Computed values

## I4/mmm CaO2(001) on R-3c LaAlO3(01-12)
r2SCAN+rVV10 results
shortest distance across the interface: 2.07 Å

## Immm V3B4(110) on F-43m CdTe(100)
r2SCAN+rVV10 results
shortest distance across the interface: 2.27 Å
interface dipole barrier: 0.56 eV

## hexagonal Tc(10-10)/orthorhombic GeS(100)
r2SCAN+rVV10 results
shortest distance across the interface: 2.38 Å
interface dipole barrier: 0.52 eV

## cubic YH2(111)/rhombohedral MgCN2(01-12)
r2SCAN+rVV10 results
shortest distance across the interface: 1.94 Å
interface dipole barrier: 0.31 eV

## cubic C(110)/hexagonal SrIn2P2(0001)
r2SCAN+rVV10 results
shortest distance across the interface: 2.27 Å

## cubic Cu3Au(110)/orthorhombic Ba3P4(100)
r2SCAN+rVV10 results
shortest distance across the interface: 2.24 Å
interface dipole barrier: 1.57 eV

## cubic PtSn2(111)/tetragonal MgSiAs2(100)
r2SCAN+rVV10 results
shortest distance across the interface: 2.38 Å
interface dipole barrier: -0.26 eV

## hexagonal Sr(0001)/tetragonal Cu2CdSiTe4(110)
r2SCAN+rVV10 results
shortest distance across the interface: 2.96 Å
interface dipole barrier: -2.06 eV

## P-6m2 WC(10-11) on P-3m1 CaCd2As2(0001)
r2SCAN+rVV10 results
shortest distance across the interface: 2.55 Å
interface dipole barrier: 0.68 eV

## L12 ScRh3(110)/orthorhombic Sn2S3(101)
r2SCAN+rVV10 results
shortest distance across the interface: 2.22 Å
interface dipole barrier: 0.03 eV

## fcc Pt(100)/c-BN(110)
r2SCAN+rVV10 results
shortest distance across the interface: 2.08 Å
interface dipole barrier: 0.35 eV

## hexagonal LaCu2(10-10)/cubic ScNiBi(110)
r2SCAN+rVV10 results
shortest distance across the interface: 2.33 Å
interface dipole barrier: 0.16 eV

## P63/mmc Re(0001) on R-3m B6P(10-11)
r2SCAN+rVV10 results
shortest distance across the interface: 2.26 Å
interface dipole barrier: -0.60 eV

## orthorhombic CaTi2O4(001)/rhombohedral Al2O3(01-12)
r2SCAN+rVV10 results
shortest distance across the interface: 1.85 Å
interface dipole barrier: 0.01 eV

## hexagonal Zr5Ge3(10-10)/orthorhombic Sb2Se3(100)
r2SCAN+rVV10 results
shortest distance across the interface: 2.61 Å
interface dipole barrier: -1.16 eV

## hexagonal VB2(10-11)/orthorhombic ZnSb(001)
r2SCAN+rVV10 results
shortest distance across the interface: 2.08 Å
interface dipole barrier: 0.48 eV